Within r²SCAN, NiBO3 [#148] is found to have a volume of 8.2 A^3/atom.